tetragonal Ag1 Al4 Cu3 Pt2 Rh2 Ti4 [I-42m, No. 121] by PET-OMat-S (machine-learned potential) => ΔE_f -0.6 eV/atom
cubic Co1 Mg1 Ru1 V1 [F-43m, No. 216], neutral Co-site vacancy (v(Co)), 32-atom host supercell, chemical potentials taken from the elemental phases by r2SCAN meta-GGA => formation enthalpy 2.1 eV
NbRu2Cu [P4/mmm], neutral Ru-on-Cu antisite, 32-atom cell, from the pure elements by r2SCAN+SOC => formation enthalpy -0.3 eV
orthorhombic barium zinc oxide [Pna21, No. 33], (100) facet, 6.3 Å thick film by HSE06 hybrid DFT => electron affinity 0.9 eV
monoclinic B3 Nb2 [C2/c, No. 15], substitutional Hf impurity at the Nb site (HfNb) (12-fold site), 1 of 20 replaced by r2SCAN meta-GGA => density of states within about 0.4 eV of the Fermi energy 0.269 states/eV per atom
orthorhombic Pd3 V13 [Amm2, No. 38], neutral vanadium-site vacancy (v(V)) (site 3 of 7), in the palladium-rich limit, using a cell of 32 atoms by r2SCAN meta-GGA => formation enthalpy 2.8 eV
Ta2Ru3Si2 [R3m], neutral Si-on-Ru antisite (site 1 of 3), 28-atom cell by HSE06 hybrid DFT (remark: doubtful) => net magnetic moment of the simulation cell (spin only) 2 Bohr magnetons
In2Ga4PAs5 [P3m1], Pb substituting for In (next to 1 As and 3 P), 1 in 8 by PBEsol+D3 (remark: doubtful: it includes the strain energy of another functional's geometry) => substitutional energy 1.4 eV
Ag3Al5 [P4mm], neutral Al vacancy (site 1 of 5), 32-atom cell, Al-rich by HSE06 hybrid DFT (remark: doubtful: it includes the strain energy of another functional's geometry) => formation enthalpy 0.6 eV
Bi1 Si1 Te3, neutral Te-site vacancy (VTe) in a sheet, periodic cell with 30 atoms by DFT-LDA (remark: doubtful) => valence band maximum below the vacuum level 5.4 eV
PdAuIn2, (110) film, about 12 Å thick, with Cu for the outermost In by HISS (remark: doubtful) => density of states within about 0.2 eV of the Fermi energy 0.240 states/eV per atom
Ti3Zn2N [P4132] by vdW-DF3-opt2 (remark: doubtful: it includes the strain energy of another functional's geometry) => ΔE_f -0.8 eV/atom